* Cd3Bi2 (Pn-3m): DFT (PBE) (remark: doubtful: it includes the strain energy of another functional's geometry) heat of formation 0.19 eV/atom
* ordered Cd0.5Mg0.5SnO3 (#146): DFT (PBE) average volume per atom 12.6 Å3/atom
* InGaS2 (I222): DFT (PBE) (remark: doubtful: the gap is so narrow that the bands may be inverted) harmonic mean of the directional hole effective masses 0.545 mₑ
* CsSrCl3 (cesium strontium chloride) (#8), +0.75% uniaxial strain along [100]: DFT (PBEsol) (remark: doubtful) longest Cs–neighbour distance in the first coordination sphere 4.347 Å